Calculated properties

crystal; symmetry; theory; result
CdNiO3 (cadmium nickel oxide); No. 148; GGA-PBE; "crystal density 6.44 g cm⁻³; energy relative to competing phases 48 meV per atom; E_coh per atom 3.78 eV/atom"
AgMoO6As; No. 29; r2SCANh; average volume per atom 13.7 Å³ per atom